DFT results

| Compound | Case | Functional | Remark | Ratio of free-hole concentration to dopant concentration |
|---|---|---|---|---|
| ZnSe (F-43m) with As on 6.25% of the Se sites (1.4×10²¹ cm⁻³) | periodic array of neutral dopants, at the undoped r2SCAN lattice, no spin-orbit coupling | r2SCAN | not checked against measurements | 1 |
| P-4m2 Si$_3$Ge with 3.8×10²⁰ B atoms/cm³ occupying 1.04% of the Si positions | ordered alloy, neutral-dopant supercell, site adjacent to 4 Si atoms, cell held at the pristine r2SCAN lattice, -42m point symmetry at the site, spin-orbit coupling omitted | r2SCAN | not checked against measurements; another form is close in energy, and other methods may prefer it | 1 |
| As_Se-substituted γ-InSe (R3m) at an As fraction of 3.12% on the Se site, 5.3×10²⁰ cm⁻³ | bulk layered host, neutral dopants in periodic supercell geometry at the site neighboring 3 In (bottom half of the layer in z), lattice held at undoped r2SCAN+rVV10 values, site sym. 3m, w/o SOC | HSE06 on r²SCAN+rVV10 geometries | not checked against measurements; another form is close in energy, and other methods may prefer it | 1 |